compound & symmetry & system & method & remark & result \\
\hline
Ge$_3$Se$_2$SnTe$_2$ & Cm, #8 & - & DFT (PBEsol) & - & softest optical mode frequency at q = 0 (negative if unstable) 52.34 cm-1 \\
GdO$_{12}$Sc$_5$Te & P1, #1 & - & DFT (r2SCAN) & doubtful & orientationally averaged effective hole mass (harmonic average) 3.688 m₀ \\
Bi$_3$La$_3$SeTe$_2$Y$_3$ & Cm, #8 & at 4 GPa & HISS & - & D(E) averaged from about 0.4 eV below to about 0.4 eV above E$_F$ 0.356 states/eV per atom \\
Bi$_4$SbSc$_5$ & Immm, #71 & - & PET-OMAD-S (machine-learned potential) & without LO-TO splitting & maximum zone-center phonon frequency (no LO-TO splitting) 210 cm-1 \\
Pb6SSeTe4 & P3m1, trigonal & - & r2SCAN+rVV10 & - & softest optical mode frequency at q = 0 (negative if unstable) 22.31 cm-1 \\
Be$_2$HgS$_4$Zn & P$\bar{4}$2m, #111 & - & DFT (r2SCAN) & - & formation enthalpy -0.85 eV/atom \\
Cl$_6$InSeTl & I$\bar{4}$, #82 & -1.6% uniaxial strain along [001] & hybrid DFT (HSE06) & - & calculated minimum direct band gap 3.137 eV \\
O$_2$S$_4$SrTa$_2$ & C2, #5 & - & DFT (PBEsol) & - & average high-frequency dielectric constant 7.322; n$_∞$ (orientational average) 2.706 \\
CaIn$_2$O$_4$ (calcium indate) & Fd$\bar{3}$m, #227 & on the lattice of CaY2O4 & DFT (r2SCAN) & without LO-TO splitting & maximum zone-center phonon frequency (no LO-TO splitting) 525 cm-1 \\
CdAs2 & I4122 & -2.4% uniaxial strain along [110] & DFT (r2SCAN) & - & average transverse strain 0.459 % \\
Al$_3$LaPt & I4mm, #107 & - & vdW-DF3-opt1 & - & D(E) averaged from about 0.2 eV below to about 0.2 eV above E$_F$ 0.521 states/eV per atom \\
SnSi3 & Pmmn & - & DFT (LDA) & - & formation enthalpy 0.09 eV/atom \\